Calculated properties

According to r2SCAN+U, Ra2Fe(HP2O7)(P2O7) in P1 has a mh* at 17° from [101] of 7.4 m₀ and a mh* at 9° from [110] of 23 m₀.
According to r2SCAN+rVV10, LuBi3O4Cl4 in Amm2 has a m*h,a of 0.69 m₀ and a b-axis hole mass mh,b of 1.3 m₀.
At the r²SCAN level, Al2S3 (dialuminum trisulfide) in R-3c shows a m* of holes parallel to the (001) plane of 0.84 m₀ and a m*h,∥c of 1.2 m₀.
According to r2SCAN+rVV10, CuHgSI in Pna21 has a m*h,a of 0.75 m₀, a b-axis hole mass mh,b of 1.9 m₀ and a m*h,∥c of 3.0 m₀.
At the r2SCAN+rVV10 level, RbAuS3 in C2/c shows a hole mass 7° off the bc-plane normal of 0.92 m₀, a hole band mass in a direction inclined at 7° to [001] of 2.6 m₀ and a b-axis hole mass mh,b of 4.5 m₀.
According to r2SCAN+U+rVV10, KNa2MnBr6 in P1 has a mh* at 18° from [1−11] of 6.3 m₀, a mh* at 14° from [1−1−1] of 21 m₀ and a mh* at 20° from [11−1] of 30 m₀.
According to r²SCAN, BaZn2P2 in P-3m1 has a m* of holes parallel to the (001) plane of 0.33 m₀ and a m*h,∥c of 0.71 m₀.
At the r²SCAN level, GeSi15 in P-1 shows a hole band mass in a direction inclined at 11° to [001] of 0.32 m₀, a hole effective mass at 21° from the normal to the ac plane of 0.32 m₀ and a m* of holes at 37° from the a-axis of 0.33 m₀.
At the r2SCAN+rVV10 level, IOF3 in P212121 shows a b-axis hole mass mh,b of 0.91 m₀, a m*h,∥c of 2.7 m₀ and a m*h,a of 3.9 m₀.
At the r2SCAN+rVV10 level, C10H13NO4 in P-1 shows a mh* (8° from b) of 13 m₀ and a hole mass 4° off the ab-plane normal of 26 m₀.
According to r2SCAN+rVV10, Na4ThSe4 in C2/m has a b-axis hole mass mh,b of 0.63 m₀, a hole mass 13° off the ab-plane normal of 3.0 m₀ and a m* of holes at 13° from the a-axis of 8.8 m₀.
At the r2SCAN+U level, MgSnVF6 in P-31c shows a m* of holes parallel to the (001) plane of 24 m₀ and a m*h,∥c of 17 m₀.
According to r2SCAN+U, Mn5Fe(PO4)6 in P1 has a hole mass 12° off the ab-plane normal of 2.0 m₀, a mh* at 12° from [111] of 5.9 m₀ and a mh* at 10° from [1−10] of 22 m₀.
At the r2SCAN+rVV10 level, hexagonal Rb3Bi shows a m* of holes parallel to the (001) plane of 2.5 m₀ and a m*h,∥c of 2.7 m₀.
At the r2SCAN+rVV10 level, BaAgAs in I41md shows a m* of holes parallel to the (001) plane of 0.59 m₀ and a m*h,∥c of 0.75 m₀.
At the r²SCAN level, Ca10InNb5O24 in P1 shows a mh* (3° from b) of 4.5 m₀ and a hole mass 11° off the ab-plane normal of 21 m₀.
At the r²SCAN level, BaAu(SeO3)2 in C2/c shows a b-axis hole mass mh,b of 4.6 m₀ and a hole mass 27° off the bc-plane normal of 29 m₀.
According to r²SCAN, Na3Ag2HP4O14 in P-1 has an effective hole mass mh parallel to [110] of 8.7 m₀.
According to r²SCAN, Cs2Pb(CO3)2 in R-3m has a m* of holes parallel to the (001) plane of 2.4 m₀.
According to r2SCAN+U+rVV10, alpha-VTeO4 in P21/c has a hole mass 4° off the ab-plane normal of 2.5 m₀, a b-axis hole mass mh,b of 12 m₀ and a m* of holes at 4° from the a-axis of 22 m₀.
At the r²SCAN level, Ca2GeS4 in Ama2 shows a m*h,a of 0.89 m₀, a b-axis hole mass mh,b of 1.3 m₀ and a m*h,∥c of 4.0 m₀.
At the r2SCAN+U+rVV10 level, CsCuFe2Br8 in C2/m shows a m*h,a of 8.1 m₀, a b-axis hole mass mh,b of 19 m₀ and a hole effective mass perpendicular to the ab plane of 44 m₀.
According to r2SCAN+U, Zn2NiAsO6 in C2/c has a mh* at 6° from [101] of 3.5 m₀, a mh* at 27° from [10−1] of 18 m₀ and a b-axis hole mass mh,b of 48 m₀.
At the r2SCAN+rVV10 level, C21H24O8S2 in P1 shows a m* of holes at 3° from the a-axis of 3.8 m₀ and a hole effective mass at 8° from the normal to the ac plane of 34 m₀.